r²SCAN predicts that Ta on In2AsP(001) has an interface energy per unit area of -0.500 J/m2. r2SCAN+rVV10 predicts that a HfS2/MoSe2 heterobilayer has an interlayer binding energy per unit area of 15.5 meV/Å², a vertical distance between the layers of 3.47 Å and an interfacial dipole step ΔV of 0.0476 eV. r2SCAN+rVV10 gives RbF(100) (Fm-3m) grown on Rb2Se3(010) (Cmc2_1) a work of separation per unit area of 0.318 J/m2, a minimum distance across the interface d_min of 2.74 Å and an interface dipole barrier of 0.141 eV. r2SCAN+rVV10 predicts that SrF2(111) (Fm-3m) grown on Ba2SnO4(001) (I4/mmm) has a work of separation per unit area of 0.377 J/m2, a minimum distance across the interface d_min of 2.71 Å and an interface dipole barrier of 0.525 eV. r2SCAN+rVV10 gives Ta2Se3(10-1) (P2_1/m) grown on GaN(10-10) (P6_3mc) (remark: this method failed a lab check: work of separation) a work of separation per unit area of 0.567 J/m2. HSE06 gives tetragonal indium aluminum nitride (InAl3N4) (I-42m) a calculated smallest direct gap of 3.80 eV. r2SCAN+rVV10 gives RuO2(110) (P4_2/mnm) grown on ZrTe(11-20) (P-6m2), lattice match 3 a work of separation per unit area of 3.54 J/m2, a minimum distance across the interface d_min of 1.93 Å and a contact potential difference Φ(RuO2) − Φ(ZrTe) of 1.82 eV. r2SCAN+rVV10 with HSE06 band edges predicts that In(101) (I4/mmm)/BAs(110) (F-43m), lattice match 3 (remark: this method failed a lab check: a barrier's change between two metals on one substrate) has an n-type barrier height of 1.57 eV and a p-type barrier height of 0.180 eV. r2SCAN+rVV10 predicts that NaBr(100) (Fm-3m) grown on PbSe(100) (Fm-3m) has a work of separation per unit area of 0.505 J/m2, a minimum distance across the interface d_min of 3.03 Å and an interface dipole barrier of -0.449 eV. r2SCAN+rVV10 predicts that Fm-3m LiH(100) on C2/m Al2O3(100) has a work of separation per unit area of 1.37 J/m2, a minimum distance across the interface d_min of 1.89 Å and an interface dipole barrier of -0.755 eV. r2SCAN+rVV10 gives Li2Se(111) (Fm-3m) grown on GaS(0001) (P6_3/mmc) a work of separation per unit area of 0.231 J/m2, a minimum distance across the interface d_min of 2.88 Å and an interface dipole barrier of 0.00222 eV. r2SCAN+rVV10 predicts that ZrO2-terminated BaZrO3(001) covered by TiN(001) has an interface distance d_int of 2.23 Å. r2SCAN+rVV10 predicts that Pd(111) (Fm-3m) grown on HoRh(111) (Pm-3m) has a work of separation per unit area of 3.73 J/m2, a minimum distance across the interface d_min of 2.65 Å and a contact potential difference Φ(Pd) − Φ(HoRh) of 1.33 eV. r2SCAN+rVV10 with HSE06 band edges gives Rb2PtS2(011) (Immm) with a GaSb(110) (F-43m) overlayer, lattice match 2 a valence band discontinuity ΔEv (positive if higher in GaSb) of -0.0138 eV and a conduction band discontinuity ΔEc (positive if higher in GaSb) of -1.81 eV. r2SCAN+rVV10 predicts that TaSi2(10-11) (P6_422) grown on GaN(110) (F-43m) has a minimum distance across the interface d_min of 1.74 Å and an interface dipole barrier of -0.0710 eV. r2SCAN+rVV10 predicts that PbClF(001) (P4/nmm) grown on SnO(001) (P4/nmm) has a work of separation per unit area of 0.198 J/m2, a minimum distance across the interface d_min of 3.56 Å and an interface dipole barrier of 0.0840 eV.